First-principles data

* hexagonal gallium nitride, Li_Ga–Si_Ga pair, charge 0, spin 1/2, about Cs symmetry, nucleus: Li with 3 N at 1.95 to 2.02 Å, part of the defect, 2.47 Å from the atom with the most spin: DD-PBE0 on HSE06 geometries contact hyperfine coupling to the lithium-7 nucleus -6.20 MHz, anisotropic ⁷Li hyperfine constant b (A∥ = a + 2b) 2.30 MHz, e²qQ/h for ⁷Li -0.37 MHz, N↑ − N↓ in the atom's Voronoi cell 0.019 electrons
* wurtzite zinc oxide in P6₃mc, Li_Zn–S_O pair, charge 0, spin 1/2, about Cs symmetry, nucleus: Li with 3 O at 1.87 to 1.88 Å and 1 S at 2.43 Å, part of the defect, 2.43 Å from the atom with the most spin: PBEsol on HSE06 geometries (remark: this charge is never the stable one) contact hyperfine coupling to the lithium-7 nucleus -1.75 MHz, anisotropic ⁷Li hyperfine constant b (A∥ = a + 2b) 0.88 MHz, e²qQ/h for ⁷Li -0.30 MHz, N↑ − N↓ in the atom's Voronoi cell 0.015 electrons
* low quartz (silica), Ga_Si–Liᵢ pair, charge +1, spin 1/2, about C1 symmetry, nucleus: Li with 4 O at 1.93 to 2.00 Å, 1 Si at 2.59 Å and 1 Ga at 2.63 Å, part of the defect, 3.97 Å from the atom with the most spin: PBEsol on HSE06 geometries (remark: HSE06, which gave the structure, may spread the hole too far) contact hyperfine coupling to the lithium-7 nucleus -0.32 MHz, anisotropic ⁷Li hyperfine constant b (A∥ = a + 2b) 0.29 MHz, e²qQ/h for ⁷Li -0.10 MHz, N↑ − N↓ in the atom's Voronoi cell 0.000 electrons